Computed values

Pd$_{4}$CoNb (Amm2); PBEsol; formation energy per atom -0.24 eV per atom
Fe$_{3}$YSr$_{2}$O$_{8}$ (P4/mmm); r2SCAN; formation energy per atom -2.56 eV per atom
Nb2CrZnB4 (Pmmm); r2SCAN; formation energy per atom -0.45 eV per atom
Fe2SiO3Se (I4/mmm); r2SCAN+rVV10; formation energy per atom -1.76 eV per atom
HfTbNa$_{3}$O$_{5}$ (C2/m); r2SCAN; formation energy per atom -2.90 eV per atom
CrP (Pnma); r2SCAN; formation energy per atom -0.57 eV per atom; vs expt.: formation enthalpy = -106.7 kJ/mol (298 K, relative to red phosphorus)
Cr$_{3}$SiP$_{2}$ (Pnma); r2SCAN; formation energy per atom -0.38 eV per atom
AlVTi$_{2}$ (P4$_{2}$/mmc); r2SCAN; formation energy per atom -0.21 eV per atom
W$_{3}$SiN$_{6}$ (Cm); r2SCAN; formation energy per atom -0.72 eV per atom
IrRuO$_{5}$ (C2/m); r2SCAN+rVV10; formation energy per atom -0.93 eV per atom
Sc$_{2}$CuO$_{4}$ (P2$_{1}$/c); r2SCAN; formation energy per atom -2.91 eV per atom
Hf$_{3}$CrN$_{5}$ (P-6m2); r2SCAN; formation energy per atom -1.35 eV per atom